First-principles data

## hydroxylated (-111) face of monoclinic-phase HfO₂ bearing 2.3 terminal and 2.3 bridging OH groups per square nanometer, Hf atom (in C2H6HfN; bonded to N, and to 4 O of the surface) of the adsorbed product of the step O-H* + (O)2Hf(NMe2)2* → (O)3Hf(NMe2)* + HNMe2 (earlier: Hf(NMe2)4 binds at O-H and loses NMe2 as HNMe2, then the grafted group loses NMe2 as HNMe2 to another O-H), surface concentration Γ = 0.76 nm⁻²
r2SCAN ΔSCF on r2SCAN+rVV10 geometries results
remark: its lab check passed, but had no case like this; the product may have lower forms; less sure for a transition metal in a compound
Hf 4f7/2 binding energy shift relative to the substrate peak: -1.10 eV
initial-state Hf 4f7/2 chemical shift referenced to the substrate signal: -1.32 eV
final-state contribution to the Hf 4f7/2 core-level shift relative to the substrate peak: 0.22 eV

## α-cristobalite SiO2(101) with 4.9 single silanols per nm², Hf atom (in C7H11HfN; bonded to N and 5 C, and to 2 O of the surface) of the adsorbed product of the step O-Hf(C5H5)(NMe2)2* + H → O-Hf(C5H5)(NMe2)* + HNMe2 (earlier: HfCp(NMe2)3 binds at O-H and loses NMe2 as HNMe2), coverage 0.61 per nm²
HSE06 ΔSCF on r2SCAN+rVV10 geometries results
remark: not checked against measurements; the product may have lower forms; about the mean of a spin-split line; less sure for a transition metal in a compound
Hf 4f7/2 core-level shift relative to Hf bonded to 3 N and 5 C in gas-phase HfCp(NMe2)3: 0.22 eV